Simulation summary

r2SCAN molecular dynamics run on (100) surface of TiN, initially bare, where 5.6 N per nm² are each replaced by 3 F, recoil ejection of F from the surface, single trajectory, F bonded to 3 Ti atoms of the slab and 2.81 Å lower than the highest atom, given 10.77 eV of kinetic energy along the outward normal, 0.71 nm² supercell, T = 0 K finished: force pulling the F back (at 47.58 fs) = 0.86 eV/Å, force pulling the F back (at 56.26 fs) = 0.71 eV/Å, force pulling the F back (at 67.34 fs) = 0.50 eV/Å, force pulling the F back (at 77.07 fs) = 0.38 eV/Å, force pulling the F back (at 89.36 fs) = 0.24 eV/Å
r2SCAN molecular dynamics run on hydroxylated α-Al2O3(0001), with 15.3 bridging OH per nm², then modified (added HF: 0.7 per nm²), recoil ejection of F from the surface, single trajectory, F bonded to 2 Al atoms of the slab and 3.22 Å lower than the highest atom, given 9.583 eV of kinetic energy along the outward normal, 1.37 nm² supercell, T = 0 K finished: force pulling the F back (at 46.32 fs) = 0.62 eV/Å, force pulling the F back (at 53.54 fs) = 0.51 eV/Å